## amorphous InZnO_x (In/Zn = 2/1), O atom (bonded to 3 In and 1 Zn; 2.67 Å from the defect) at an O vacancy holding two H (charge +2; as one H on metal and a hydroxyl; the missing O was bonded to 4 In; nearest metals In at 1.9 Å, In at 2.0 Å, In at 2.4 Å, In at 2.6 Å and In at 3.3 Å)
LAK on r²SCAN geometries results
remark: such values missed their lab check; a learned potential made the glass; includes a lasting rearrangement of the glass; the sign means little, as η is near 1
quadrupole coupling C_Q of ¹⁷O: 2.29 MHz

## 4H-SiC (space group P63mc), Si on C's site next to vanadium (V, which isn't a vacancy) on Si's site, 4H polytype, charge -1, spin 1, on the quasi-cubic site of C and the quasi-cubic site of Si, about C3v symmetry, nucleus: Si with 4 C at 1.89 to 1.91 Å, 4.33 Å from the atom with the most spin
DD-PBE0 on HSE06 geometries results
net spin on the atom (in its Voronoi cell): 0.004 electrons

## the reaction Mo((CH3)3CN)2Cl2* → Mo((CH3)3CN)2Cl* + Cl* on Mo(110) precovered with 2.3 (CH3)3CN per nm², 1.75 nm² cell
RPBE//rev-vdW-DF2 results
remark: it may split as it lands; the saddle has no imaginary mode on a rigid slab; the reactant is unbound in this method, so this means little; the top lies below the separated reactants or products
activation barrier from the adsorbed reactant: -0.06 eV

## clean monoclinic HfO₂(1̄11) slab, F atom (in F4W; bonded to W; F-W 1.85 Å) of the adsorbed product of the step WF5* → WF4* + F* (earlier: WF6 dissociates at its bond to F), surface concentration Γ = 0.76 nm⁻²
PBEsol ΔSCF on r²SCAN+rVV10 geometries results
remark: its lab check passed, but had no case like this; the product may have lower forms; less sure, as electrons probably drifted into a level that the hole pulls down
core-level F 1s binding energy (from the vacuum level of the adsorbate-free surface, calibrated to one measured line): 690.65 eV